First-principles data

According to scalar-relativistic ωB97M-V, a free pair of neutral molybdenum and bismuth atoms (lowest state found, referenced to the free atoms) (remark: not checked against measurements; lacks spin-orbit coupling, which matters here) has an interaction potential at an internuclear distance of 1.2 Å of 133.6 eV, an interaction potential at an internuclear distance of 1.3 Å of 90.31 eV, an interaction potential at an internuclear distance of 1.4 Å of 61.42 eV, an interaction potential at an internuclear distance of 1.5 Å of 41.84 eV, an interaction potential at an internuclear distance of 1.6 Å of 27.78 eV and an interaction potential at an internuclear distance of 1.8 Å of 11.26 eV. According to scalar-relativistic Hartree-Fock, an isolated pair of neutral Rb and Rh atoms (lowest electronic state found, relative to the separate atoms) (remark: not checked against measurements) has an interaction potential at an internuclear distance of 0.3 Å of 10095.9 eV, an interaction potential at an internuclear distance of 0.35 Å of 6816.3 eV, an interaction potential at an internuclear distance of 0.4 Å of 4849.8 eV, an interaction potential at an internuclear distance of 0.45 Å of 3422.4 eV, an interaction potential at an internuclear distance of 0.5 Å of 2449.6 eV and an interaction potential at an internuclear distance of 0.6 Å of 1365.7 eV. At the scalar-relativistic LDA level, a free pair of neutral indium and rhenium atoms (lowest state found, referenced to the free atoms) (remark: not checked against measurements; lacks spin-orbit coupling, which matters here) shows an interaction potential at an internuclear distance of 1.1 Å of 175.6 eV, an interaction potential at an internuclear distance of 1.2 Å of 114.1 eV, an interaction potential at an internuclear distance of 1.3 Å of 74.52 eV, an interaction potential at an internuclear distance of 1.4 Å of 48.91 eV, an interaction potential at an internuclear distance of 1.5 Å of 31.81 eV and an interaction potential at an internuclear distance of 1.6 Å of 20.35 eV. At the scalar-relativistic r²SCAN level, a free pair of neutral silicon and tin atoms (lowest state found, referenced to the free atoms) (remark: not checked against measurements) shows an interaction potential at an internuclear distance of 2.2 Å of -2.413 eV.